First-principles data

L12 Ag3Mg, (111) top surface, current along [10-1], single crystal with fully diffuse surfaces by r2SCAN + a Boltzmann size-effect model (remark: not checked against measurements; its bulk resistivity comes from a calculation that missed its lab check) → film resistivity ρ at t = 5 nm, T = 295 K 10.5 μΩ cm, film resistivity ρ at t = 10 nm, T = 295 K 6.94 μΩ cm, film resistivity ρ at t = 20 nm, T = 295 K 5.01 μΩ cm
otherwise H-covered Ge(110), gain peak (mostly the Ge-H stretch of GeH bonded to three Ge) in the infrared difference spectrum (after less before, reacting groups only, field normal to the surface, 20 cm-1 line width) of the step Si2H6(g) → Si2H5* + H* (at two bonded surface atoms (bare Ge and bare Ge)), 1.4 nm² cell by r2SCAN+rVV10 (remark: the product may have lower forms) → ν̃_harm 2065 cm⁻¹
polar o-phase (Pca21) HfO2 (101) film with 8 layers of metal ions and vacuum on both sides, polar axis c, with 1 HF taken up on each face per 36 Å² cell by r2SCAN+rVV10 (remark: not checked against measurements) → mean bond length of F bound to 1 cation (at the polarization's positive face) 1.95 Å, mean Bader charge of F bound to 1 cation (at the polarization's positive face) -0.74 e, average bond length of 3-fold coordinated O at the positive polar surface 2.11 angstrom, mean Bader partial charge on oxygen atoms bridging 3 cations at the face toward which the polarization points -1.30 e, average M–OH distance for OH bridging 2 metal centers on the P+ side 2.17 angstrom, Bader charge averaged over OH species bonded to 2 cations at the surface with positive bound charge -0.68 e
a shorted capacitor of wurtzite Al0.67Sc0.33N (0001) between Ti-ended TiN(111) electrodes, 8 cation planes thick, ordered alloy with zigzag chains of the rarer cation, rock-salt TiN strained to fit the film, abrupt single-domain model, with 1 N added for each outermost cation at its top interface by r2SCAN+rVV10 (remark: not checked against measurements; the electrode is strained by up to 5.6%; an electrode reconstructed; such voltages were far off in lab checks, mostly with the wrong sign) → internal bias voltage at zero displacement field (top minus bottom electron barrier height) 0.88 V
gas-phase dissociation Mg(OH)(OiPr) → Mg(OH) + OiPr by PBE0-D3(BJ)//ωB97X-D3(BJ) (remark: not checked against measurements) → ΔE_diss(0 K) 3.83 eV
a-SiO2 slab with 4.1 surface OH per nm², (cyclopentadienyl)tris(dimethylamido)hafnium adsorbed on a full inhibitor layer of 1,3-dimethylimidazol-2-ylidene (bound by IMe + H* → C5H9N2*; 0.7 per nm²), 1.45 nm² cell, gas at 10 Pa by transition-state theory on ωB97M-V//r2SCAN+rVV10 (remark: not checked against measurements; one patch of a glass that a learned potential made; the slab has a lower form; with estimated vibrations) → log₁₀ of the equilibrium fractional surface coverage of the undissociated molecule at 250 °C, reactions excluded -8.7
antiperovskite CSnY3, r2SCAN structure by HSE06 → ballistic-limit conductance per cross-sectional area, current crossing the (001) plane 0.362 ×10¹⁵ S/m², ballistic-limit conductance per cross-sectional area, current crossing the (110) plane 0.331 ×10¹⁵ S/m², ballistic-limit conductance per cross-sectional area, current crossing the (111) plane 0.327 ×10¹⁵ S/m²
an isolated pair of neutral N and Te atoms, lowest electronic state found, spin-unrestricted by scalar-relativistic LDA (remark: unlike r2SCAN's) → 2M_S at R = 0.4 Å 1, 2M_S at R = 1 Å 1
zinc-blende GaP (F-43m), vacancy of Ga next to a vacancy of P, charge +2, spin 1, about Cs symmetry, nucleus: P with 4 Ga at 2.36 to 2.37 Å, 3.87 Å from the atom with the most spin by DD-PBE0 on HSE06 geometries (remark: the isotropic part lacks core polarization) → A_iso(³¹P) 14.6 MHz, ³¹P dipolar HFC A_dip (A∥ = A_iso + 2A_dip) 8.01 MHz
bare Mo(110), phenylphosphonic acid adsorbed, 1.12 nm² cell by r2SCAN+rVV10 → E_ads of the molecule (negative = bound) -4.26 eV
bare, unpassivated (0001) surface of the α polymorph of Al2O3, surface O atom (bonded to H and 3 Al; 0.1 Å below the adsorbate-free surface's top heavy atom) beside reacted HBr (split into Br (on Al) and H (on O)), coverage 0.73 per nm² by r2SCAN ΔSCF on r2SCAN+rVV10 geometries (remark: its lab check passed, but had no case like this; other products may be lower) → O 1s XPS binding energy referred to the vacuum level of the surface before adsorption and calibrated to a single measured peak 537.94 eV, O 1s core-level shift with respect to the substrate line 2.61 eV, ΔBE_initial(O 1s) vs. substrate peak 1.87 eV, final-state contribution to the O 1s core-level shift relative to the substrate peak 0.74 eV
Si2N2O (Cmc21), N on O's site next to a vacancy of O, charge +2, spin 1/2, about Cs symmetry, nucleus: N with 3 Si at 1.70 to 1.73 Å, 2.78 Å from the atom with the most spin, mean of 2 alike by PBEsol on HSE06 geometries → isotropic part of the nitrogen-14 hyperfine tensor 0.96 MHz, b(¹⁴N) in A∥ = a + 2b 3.08 MHz, CQ(¹⁴N) -1.67 MHz, Voronoi spin population of the atom 0.057 electrons
first TS along the Si-N cleavage path for attack of NH3 on the silicon nitride model cluster Si(NHSiH3)2(OH)-NHSiH3 (solvent: water), 3 further explicit waters, etchant at 1 mol/L, associative path; at this point: Si-N forms by B3LYP-D4/C-PCM → Si-N bond distance (bond to the leaving group) 1.949 angstrom, magnitude of the imaginary vibrational frequency 128 cm⁻¹, bond-forming Si–N distance 2.537 angstrom, bond angle between the attacking and departing groups 178 °
NiAl (nickel monoaluminide) (#221), step along [011] on the Al-terminated (100) surface, unreconstructed, one layer high, from the vicinal (2 -1 1) surface with terraces 4.0 Å wide, lowest-energy edge termination in PBEsol at midway chemical potentials, whose least coordinated atom is Al with 6 neighbours, stoichiometric, for the Al atom with 13 neighbours within 2.98 Å by PBEsol → displacement u⊥ from the bulk lattice site (normal to the vicinal plane, positive outwards) -0.02 angstrom, mean signed deviation of bond lengths from their bulk values -0.5 %
intermetallic PdBi (#194) by LAK (remark: not checked against measurements) → (ρ₀λ)_a, constant mean free path 9.92 ×10⁻¹⁶ Ω m², product of bulk resistivity and electron mean free path for current along c, with constant mean free path 11.8 ×10⁻¹⁶ Ω m², directionally averaged resistivity–mean free path product, constant-λ approximation 10.5 ×10⁻¹⁶ Ω m²
intermetallic Al2Ti (#65), exchange of a host Ti atom with a neighboring Ti vacancy, 3.99 Å jump with fractional vector 0, 0, 1, with the a axis shorter than b by RPBE + a wind-force scattering model (remark: the same calculation in r2SCAN missed its lab check; its sign is often wrong in transition metals) → wind effective charge–resistivity product K for current along the hop direction (negative if the atom is pushed with the electrons) -69 μΩ cm
As-doped Si (Fd-3m, 9.2×10²⁰ cm⁻³, 1.85 at.% substitutional As), periodic array of neutral dopants, at the undoped r2SCAN lattice, no spin-orbit coupling by TASK on r2SCAN geometries (remark: not checked against measurements) → Fermi energy above the conduction band edge for jellium doping of the pure host to the same electron density 0.270 eV
c-indium oxide, F interstitial (F(i)) by HSE06 (remark: a lower state may be missing; the carriers may be the host's own; a charge may not be stable; the host's gap may be too narrow; this method missed its lab check) → (0/+) donor level above the valence band 0.31 eV, (0/+) donor level below the conduction band 2.29 eV
RuCl2 on Al-terminated RuAl(100) by rev-vdW-DF2 → net QTAIM charge on the adsorbate -2.39 e, adsorbate-induced work function change, one adsorbate per 1.07 nm² 0.85 eV, highest harmonic vibrational frequency of the adsorbate 297 cm⁻¹
gas-phase reaction Ga(NHMe)3 → Ga(NHMe)2 + NHMe by PBE0-D3(BJ) → length of the Ga-N bond to the dissociating ligand before dissociation 1.810 angstrom, total bond order to the leaving ligand (Wiberg-Mayer analysis) 0.94, relaxed force constant of the dissociating bond 343 N/m, Q_Bader(L), L = leaving ligand, reactant geometry -0.56 e, electronic dissociation energy with fragments kept at their geometries in the reactant 345 kJ/mol
gaseous SCl, name: sulfur monochloride by ωB97M-V//ωB97X-D3(BJ) → energy of the relaxed cation relative to the cation at the neutral geometry -0.12 eV, E(anion, optimized) − E(anion, neutral geometry) -0.16 eV
otherwise Cl-saturated Si(001)(2×1), reaction Ga(C2H5)3(g) → Ga(C2H5)2* + C2H5* (dissociative adsorption) at the two atoms of one dimer (bare Si and bare Si), 2.36 nm² cell by HSE06-D3(BJ)//r2SCAN+rVV10 (remark: not checked against measurements) → energy of reaction, from isolated reactants to product -3.12 eV
amorphous In-Ga-Zn oxide (In:Ga:Zn = 1:1:2), Zn atom (bonded to 4 O; 3.76 Å from the defect) at interstitial H (charge -1; as a hydroxyl; nearest metals Ga at 2.5 Å, In at 2.7 Å, Ga at 2.8 Å, In at 3.0 Å and Zn at 3.1 Å) by LAK on r2SCAN geometries (remark: such values missed their lab check; a learned potential made the glass; the structure isn't a minimum in HSE06; metals trap two of the electrons, and in HSE06 such forms are almost never as stable as charge +1; includes a lasting rearrangement of the glass) → electric quadrupole interaction constant C_Q(⁶⁷Zn) 17.6 MHz
bare wurtzite ZnO(10-10), ordered monolayer of the phosphonic acid C7H9O3P (R-PO(OH)2 → RPO3H* + H*, R = benzyl, H* on a surface anion), 2.98 molecules per nm², 1 per cell by rev-vdW-DF2 (remark: this kind of calculation missed its lab check; such tilts were far too large) → chain tilt angle from the surface normal 67 °